Formula & System & Functional & Remark & Result & observed \\
\hline
amorphous In-Ga-Zn oxide (In:Ga:Zn = 2:3:1) & Ga atom (bonded to 4 O at 1.80 to 1.89 Å) (the lower in coupling of 2 such), defect-free, quenched sample 1 & r2SCAN meta-GGA & such values missed their lab check; a learned potential made the glass & gallium-71 quadrupolar coupling C_Q 14.6 MHz; electric-field-gradient (EFG) asymmetry η 0.61 & - \\
wz-Al0.83Sc0.17N with a cation-site Lu concentration of 4.17% & stress-free, one quasi-random Al38Sc8Lu2N48 cell, single domain & HSE06 hybrid DFT & not checked against measurements & elastic constant C11 337 GPa; elastic constant C12 144 GPa; elastic constant C13 127 GPa; elastic constant C33 271 GPa; elastic constant C44 105 GPa & - \\
Si dangling bond (backed by three Si) near the interface of HfO2/SiO2 on Si(001) (model 2) & 0.6 Å into the Si from interface 4, the lower (001) face of Si against SiO2 & HSE06 hybrid DFT & one site in one model & total spin magnetisation in charge state +1 0.00 μ_B; shortest bond length of the Si atom, to Si, charge state +1 2.299 Å; atomic charge of Si in the intrinsic atomic orbital basis, charge state +1 0.24 e & - \\
Si30B8O72 model of borosilicate glass with four B for every 15 Si & reaction Si-O + HF → Si-F + H-O of one molecule with one Si-O bond, at one 1.61 Å bond picked as typical, with the attacked Si bonded to 4 O, and the leaving O to 2 Si at an angle of 148° to the bond & transition-state theory on r2SCAN+rVV10 & not checked against measurements; the glass is a bond-switching model; no tunnelling or back reaction & log10 prefactor (s⁻¹, incl. ZPE term, 25 °C) 12.6; log10 of the first-order rate constant in s⁻¹ at 400 °C for a molecule adjacent to the bond 1.6; log₁₀ of the pseudo-first-order rate constant per bond in s⁻¹, in equilibrium with gas at 1 bar and 400 °C -1.8; log10 prefactor (s⁻¹, incl. ZPE term, 400 °C) 11.9; log10 of the first-order rate constant in s⁻¹ at 900 °C for a molecule adjacent to the bond 5.8; log₁₀ of the pseudo-first-order rate constant per bond in s⁻¹, in equilibrium with gas at 1 bar and 900 °C 1.3 & - \\
aqueous cleavage of the Si-Si bond of SiH3-SiH3 (a cluster model of silicon) by water & 3 further explicit waters, in pure water, direct path with no adduct & DLPNO-CCSD(T)/CBS//B3LYP-D4 plus ωB97M-V/SMD solvation & this method missed its lab check & ΔG‡(25 °C, largest rise from reactants or any earlier minimum) 149.2 kJ/mol; log10 of the reaction rate per bond in 1/s from the Eyring equation for pure water at 25 °C -13.3 & - \\
gaseous RhS2⁻ & singlet, anion of: rhodium disulfide & ωB97X-D3(BJ) & a ground state's spin is unsure; lacks the spin-orbit correction & Hirshfeld partial charge on rhodium -0.07 e; charge on each sulfur atom by Hirshfeld partitioning -0.46 e & - \\
adsorbate-free W (110) facet & surface W atom (bonded to 10 W, and to O and Ru of the adsorbate; 0.1 Å above the adsorbate-free surface's top heavy atom; one of 2 alike) beside reacted RuO4 (split into Ru (on W) and 4 × O (on W)), coverage 0.88 per nm² & r2SCAN ΔSCF on r2SCAN+rVV10 geometries & its lab check passed, but had no case like this; other products may be lower & Fermi-referenced W 4f7/2 XPS binding energy calibrated to a single measured peak 31.46 eV; binding energy offset of the tungsten 4f7/2 photoemission peak from the substrate's own peak 0.07 eV; W 4f7/2 CLS in the initial-state approximation, relative to the substrate peak 0.22 eV; final-state contribution to the W 4f7/2 core-level shift relative to the substrate peak -0.15 eV & - \\
aqueous Si–H hydrolysis on silicon with HF as promoter (cluster model: Si(SiH3)3-H) & 3 further explicit waters, etchant at 1 mol/L, associative path & ωB97M-V/SMD//B3LYP-D4 & this method missed its lab check & ΔE_elec of the reactant complex vs. separated reactants -21.9 kJ/mol; electronic energy ΔE of transition state 1 (2 hydrogen transfers and Si–O bond formation) referenced to the free reactants 92.1 kJ/mol; electronic energy of INT (adduct) relative to infinitely separated reactants 84.0 kJ/mol; relative electronic energy of TS2 (Si–H scission with H transfer, separated reactants = 0) 84.8 kJ/mol; ΔE_el(separated reactants → product complex) -40.6 kJ/mol & - \\
C40 NbSi2 & - & RPBE & - & cell length a 4.8346 Å; lattice parameter c 6.6427 Å & a = 4.8, c = 6.59 Å (C40) \\
glassy In2O3 & In atom (neighbours O at 2.21, 2.23, 2.26, 2.27 and 2.32 Å; H at 1.86 Å; nearest metal In at 3.32 Å; 1.86 Å from the defect) at an O vacancy holding one H (charge +1; as H on metal; the missing O was bonded to 3 In; nearest metals In at 2.3 Å, In at 2.7 Å, In at 2.8 Å, In at 2.8 Å and In at 3.6 Å) & LAK ΔSCF on r2SCAN geometries & not checked against measurements; a learned potential made the glass; without the cell's charged background, about 0.2 eV higher per unit of positive charge & In 3d BE shift vs. mean In BE of the defect-free film 0.12 eV & - \\
HfO2(-111) (monoclinic, clean surface) & Si atom (in H6NSi2; bonded to 3 H and N; one of 2 alike) of reacted trisilylamine (split into SiH3 (on O) and H6NSi2 (on Hf)), coverage 0.76 per nm² & r2SCAN+rVV10 & other products may be lower & minimum Si–H bond length 1.48 Å; longest Si–H bond length 1.52 Å; d_Si-N 1.71 Å; height h above the top non-H atom of the adsorbate-free slab 1.8 Å & - \\
Hf(N(CH3)2)3(NH2) adsorbed on Hf/N-terminated HfN(100) & - & rev-vdW-DF2 & - & shortest Hf–N bond length between adsorbate and surface 2.21 Å; minimum Hf(ads)-Hf(surf) bond distance 3.16 Å; shortest N–Hf bond length between adsorbate and surface 2.27 Å; longest Hf–N bond in the adsorbed species 2.31 Å; longest C–N bond in the adsorbed species 1.47 Å; adsorbate Hf–C bond length 2.75 Å & - \\
amorphous 4:2:3 indium-gallium-zinc oxide & Zn atom (bonded to 4 O; 3.19 Å from the defect) at an O vacancy holding one H (charge -1; as H on metal; the missing O was bonded to 2 In and 2 Zn; nearest metals Zn at 1.8 Å, Zn at 1.9 Å, In at 2.1 Å, In at 2.5 Å and Zn at 3.6 Å) & LAK on r2SCAN geometries & such values missed their lab check; a learned potential made the glass; it may ionize in a larger cell; metals trap two of the electrons, and in HSE06 such forms are almost never as stable as charge +1; the sign means little, as η is near 1 & ⁶⁷Zn quadrupolar coupling constant C_Q 18.8 MHz & - \\
HfO2 + 12.5 at.% Si (cation basis), orthorhombic Pbca, antipolar & stress-free, one quasi-random Hf28Si4O64 cell & r2SCAN meta-GGA & not checked against measurements & computed band gap E_g (counting any defect levels) 4.35 eV & - \\
the reaction Mo(C6H6)* → Mo* + C6H6* on Mo(110) precovered with 4.5 CN per nm² & 1.12 nm² cell & rev-vdW-DF2 & this method puts whole depositions too far uphill; the layer rearranges into a higher form than its reference, and a lower one may exist & energy change of the surface reaction, each species adsorbed on its own 0.43 eV & - \\
heavily aluminum-doped SiGe (F-43m, 1.5×10²¹ dopant atoms/cm³ on 6.25% of the silicon sites) & ordered alloy, periodic array of neutral dopants, at the undoped r2SCAN lattice, no spin-orbit coupling & TASK on r2SCAN geometries & not checked against measurements & Fermi level position below the valence band maximum 0.461 eV; E_CBM − E_F 1.495 eV & - \\
gas-phase reaction Zn(OiPr)2 → ZnH(OiPr) + Me2CO & - & ωB97M(2)//PBE0-D3(BJ) & not checked against measurements & ΔH‡_298K for a single step 137.3 kJ/mol & - \\
aqueous reaction H2O + H10N6OSi4 (SMILES O[Si]12N[SiH]3N[SiH](N[SiH](N3)N1)N2) → H12N6O2Si4 (SMILES N[SiH]1N[SiH]2N[SiH](N1)N[Si](O)(O)N2) & undissociated molecules at 1 mol/L in pure water, no explicit solvent & DLPNO-CCSD(T)/CBS//B3LYP-D4 plus ωB97M-V/SMD solvation & checked against only a few measurements & Gibbs free energy change for the reaction at 25 °C -85.6 kJ/mol & - \\
an isolated pair of neutral He and N atoms & lowest electronic state found, positive if the N end is positive & scalar-relativistic r2SCAN & - & electric dipole moment μ(r = 0.6 Å) -2.52 D; electric dipole moment μ(r = 0.7 Å) -2.56 D; electric dipole moment μ(r = 0.8 Å) -2.48 D; electric dipole moment μ(r = 0.9 Å) -2.31 D; electric dipole moment μ(r = 1 Å) -2.07 D; electric dipole moment μ(r = 1.1 Å) -1.81 D & - \\
amorphous 5:1:3 indium-gallium-zinc oxide & In atom (neighbours O at 2.09, 2.11, 2.12, 2.13 and 2.32 Å; nearest metal Zn at 2.97 Å; 2.2 Å from the defect) at an O vacancy (charge +1; the missing O was bonded to 2 In, 1 Ga and 1 Zn; nearest metals Ga at 2.1 Å, In at 2.2 Å, In at 2.5 Å, Zn at 2.5 Å and In at 3.5 Å) & r2SCAN meta-GGA & not checked against measurements; a learned potential made the glass; the structure isn't a minimum in HSE06; it may ionize in a larger cell; this method's Ga and In couplings were 30 to 70% too small in two measured radicals; the isotropic part lacks core polarization; this form is never the stable one in HSE06 & Fermi contact term for ¹¹⁵In 373 MHz; ¹¹⁵In hyperfine coupling tensor principal component (smallest in magnitude) 353 MHz; ¹¹⁵In hyperfine coupling tensor principal component (intermediate in magnitude) 356 MHz; A_max(¹¹⁵In) (hyperfine principal value of largest magnitude) 411 MHz & - \\
amorphous Ta2O5 with 4.7 OH per nm² & reaction O-H* + MoO2Cl2 → O-MoOCl2(OH)* at a full inhibitor layer of butylphosphonic acid (bound by BuPO3H2 + OH* → PC4H10O3* + H2O; 4.7 per nm²), less one molecule per cell,, 1.27 nm² cell, gas at 10 Pa & transition-state theory on HSE06-D3(BJ)//r2SCAN+rVV10 & not checked against measurements; a surface atom is drawn up, over an unknown barrier; an unconfirmed saddle; one patch of a glass that a learned potential made; the reference layer relaxed to a lower form; the slab has a lower form; with estimated vibrations & common logarithm of the forward reaction rate coefficient (per second, from the adsorbed state) at 400 °C -4.3 & - \\
wz-AlN with Si and compensating vacancies on 18.8% and 6.25% of the cation lattice sites, respectively & stress-free, one quasi-random Al36Si9N48 cell, single domain & r2SCAN+rVV10 & not checked against measurements & elastic constant C11 381 GPa; elastic constant C12 129 GPa; elastic constant C13 99 GPa; elastic constant C33 352 GPa; elastic constant C44 115 GPa & - \\
N in place of O in a stack of (001) monoclinic HfO2 between (001) TaN electrodes & 2.1 Å from the electrode's outer plane at interface 1, at a site bonded to 2 Hf + 1 Ta, 7.5×10¹³ per cm² & HSE06 hybrid DFT & one site in one model & number of electrons transferred from the defect to the electrode (Bader) 0.40; atoms-in-molecules (AIM) net charge on the nitrogen atom -1.78 e & - \\
NH2/NH-terminated amorphous Si3N4 (4.3 NH2/nm², 4.3 NH/nm²) & inhibitor layer of trimethoxy(phenyl)silane (bound by SiPh(OMe)3 + H* → SiC8H11O2* + CH4O), 1.16 nm² cell & optB88-vdW//r2SCAN+rVV10 & r2SCAN+rVV10 missed its lab check on layers' densities and losses; one patch of a glass that a learned potential made; the slab has a lower form; this layer may not form & θ_sat, until sites run out or further molecules gain over 0.5 eV less than the first 1.7 molecules per nm² & - \\